Calculated properties

crystal  case  theory  remark  result
amorphous InGaZnO_x (In/Ga/Zn molar ratio 2/3/1)  O atom (of a hydroxyl; neighbours Ga at 2.03 Å (which has 5 O), Ga at 2.05 Å (6 O), Ga at 2.28 Å (6 O); H at 0.978 Å; 0.98 Å from the defect) at interstitial H (charge +1; as a hydroxyl; nearest metals Ga at 2.4 Å, Ga at 2.5 Å, In at 2.7 Å, Ga at 2.9 Å and Ga at 3.0 Å), 1 eV broadening, energy scale calibrated to ZnO's measured peak  r2SCAN with a full core hole  such values missed their lab check; a learned potential made the glass  O K-edge onset energy (σ = 0.25 Mb) 534.46 eV; spectral centroid Ec of the oxygen K-edge absorption in the range 528 to 548 eV 539.51 eV; energy position of peak 1 of 2 in the O K-edge X-ray absorption near-edge structure 536.4 eV; O K-edge absorption peak energy (2nd of 2 peaks) 540.6 eV
amorphous In-Ga-Zn oxide (In:Ga:Zn = 2:1:2)  O atom (neighbours In at 2.09 Å (which has 4 O), In at 2.12 Å (5 O), Zn at 2.17 Å (4 O), In at 2.18 Å (5 O); 2.32 Å from the defect) at an O vacancy (charge +2; the missing O was bonded to 2 In, 1 Ga and 1 Zn; nearest metals Ga at 2.1 Å, Zn at 2.4 Å, In at 2.4 Å, In at 2.7 Å and Ga at 3.0 Å), 1 eV broadening, energy scale calibrated to ZnO's measured peak  r2SCAN with a full core hole  such values missed their lab check; a learned potential made the glass; includes a lasting rearrangement of the glass  O K-edge onset energy (σ = 0.25 Mb) 531.74 eV; spectral centroid Ec of the oxygen K-edge absorption in the range 528 to 548 eV 538.34 eV; energy position of peak 1 of 3 in the O K-edge X-ray absorption near-edge structure 532.9 eV; O K-edge absorption peak energy (2nd of 3 peaks) 537.5 eV; photon energy at the 3rd of 3 O K-edge absorption maxima 542.6 eV
a-InGaZnO4 (cooling rate 270 K/ps)  O atom (neighbours Ga at 1.96 Å (which has 5 O), Zn at 2.09 Å (6 O), In at 2.19 Å (6 O), In at 2.23 Å (6 O)), defect-free, quenched sample 7, 1 eV broadening, energy scale calibrated to ZnO's measured peak  r2SCAN with a full core hole  such values missed their lab check; a learned potential made the glass  O K-edge onset energy (σ = 0.25 Mb) 531.86 eV; spectral centroid Ec of the oxygen K-edge absorption in the range 528 to 548 eV 538.42 eV; energy position of peak 1 of 4 in the O K-edge X-ray absorption near-edge structure 533.9 eV; O K-edge absorption peak energy (2nd of 4 peaks) 537.7 eV; photon energy at the 3rd of 4 O K-edge absorption maxima 540.4 eV; oxygen K-edge absorption peak energy (4th of 4 peaks) 547.0 eV
amorphous oxide of In and Zn in the atomic ratio 1:5  O atom (neighbours Zn at 1.92 Å (which has 4 O), Zn at 1.95 Å (3 O), Zn at 2.04 Å (4 O), Zn at 2.08 Å (4 O); 3.32 Å from the defect) at an O vacancy (charge 0; the missing O was bonded to 1 In and 3 Zn; nearest metals Zn at 1.7 Å, In at 1.8 Å, Zn at 2.1 Å, Zn at 2.2 Å and Zn at 3.2 Å), 1 eV broadening, energy scale calibrated to ZnO's measured peak  LAK with a full core hole on r2SCAN geometries  such values missed their lab check; a learned potential made the glass; includes a lasting rearrangement of the glass  O K-edge onset energy (σ = 0.25 Mb) 531.58 eV; spectral centroid Ec of the oxygen K-edge absorption in the range 528 to 548 eV 538.47 eV; energy position of peak 1 of 3 in the O K-edge X-ray absorption near-edge structure 532.7 eV; O K-edge absorption peak energy (2nd of 3 peaks) 536.0 eV; photon energy at the 3rd of 3 O K-edge absorption maxima 542.9 eV
amorphous InGaZnO_x (In/Ga/Zn molar ratio 3/2/1)  O atom (neighbours Ga at 1.86 Å (which has 4 O), Zn at 2.10 Å (5 O), In at 2.13 Å (6 O), In at 2.44 Å (5 O)), defect-free, quenched sample 2, 1 eV broadening, energy scale calibrated to ZnO's measured peak  LAK with a full core hole on r2SCAN geometries  such values missed their lab check; a learned potential made the glass  O K-edge onset energy (σ = 0.25 Mb) 532.06 eV; spectral centroid Ec of the oxygen K-edge absorption in the range 528 to 548 eV 538.28 eV; energy position of peak 1 of 2 in the O K-edge X-ray absorption near-edge structure 533.9 eV; O K-edge absorption peak energy (2nd of 2 peaks) 539.4 eV
Ga2O3 in the amorphous phase  O atom (neighbours Ga at 1.85 Å (which has 4 O), Ga at 1.88 Å (4 O), Ga at 1.92 Å (5 O)), defect-free, quenched sample 8, 1 eV broadening, energy scale calibrated to ZnO's measured peak  r2SCAN with half a core hole  such values missed their lab check; a learned potential made the glass  O K-edge onset energy (σ = 0.25 Mb) 533.22 eV; spectral centroid Ec of the oxygen K-edge absorption in the range 528 to 548 eV 539.31 eV; energy position of peak 1 of 3 in the O K-edge X-ray absorption near-edge structure 536.3 eV; O K-edge absorption peak energy (2nd of 3 peaks) 538.1 eV; photon energy at the 3rd of 3 O K-edge absorption maxima 546.6 eV
amorphous oxide of Ga and Zn in the atomic ratio 1:1  O atom (neighbours Ga at 1.86 Å (which has 4 O), Ga at 1.87 Å (4 O), Zn at 1.99 Å (4 O)), defect-free, quenched sample 8, rearranged to a lower form, 1 eV broadening, energy scale calibrated to ZnO's measured peak  r2SCAN with a full core hole  such values missed their lab check; a learned potential made the glass  O K-edge onset energy (σ = 0.25 Mb) 532.68 eV; spectral centroid Ec of the oxygen K-edge absorption in the range 528 to 548 eV 538.79 eV; energy position of peak 1 of 4 in the O K-edge X-ray absorption near-edge structure 534.3 eV; O K-edge absorption peak energy (2nd of 4 peaks) 537.1 eV; photon energy at the 3rd of 4 O K-edge absorption maxima 538.3 eV; oxygen K-edge absorption peak energy (4th of 4 peaks) 547.0 eV
amorphous oxide of In and Ga in the atomic ratio 2:1  O atom (neighbours Ga at 2.00 Å (which has 6 O), In at 2.09 Å (6 O), In at 2.14 Å (6 O), In at 2.24 Å (6 O)), defect-free, quenched sample 3, 1 eV broadening, energy scale calibrated to ZnO's measured peak  LAK with a full core hole on r2SCAN geometries  such values missed their lab check; a learned potential made the glass  O K-edge onset energy (σ = 0.25 Mb) 532.04 eV; spectral centroid Ec of the oxygen K-edge absorption in the range 528 to 548 eV 538.77 eV; energy position of peak 1 of 2 in the O K-edge X-ray absorption near-edge structure 533.7 eV; O K-edge absorption peak energy (2nd of 2 peaks) 540.9 eV